Computed values

With r2SCAN+rVV10, we obtain for AcThTe6 [Amm2, No. 38] an Ac 6d projected DOS at the Fermi level (states/eV per Ac atom) of 0.033, an Ac 5f projected DOS at the Fermi level (states/eV per Ac atom) of 0.024, a Th 6d projected DOS at the Fermi level (states/eV per Th atom) of 0.081, a Th 5f projected DOS at the Fermi level (states/eV per Th atom) of 0.15, a Te 5s projected DOS at the Fermi level (states/eV per Te atom) of 0.013 and a Te 5p projected DOS at the Fermi level (states/eV per Te atom) of 0.21.

With DFT (r2SCAN), we obtain for Hf4CoNi3 [Pmm2, No. 25] a Hf 5d projected DOS at the Fermi level (states/eV per Hf atom) of 0.82, a Co 3d projected DOS at the Fermi level (states/eV per Co atom) of 0.36 and a Ni 3d projected DOS at the Fermi level (states/eV per Ni atom) of 0.25.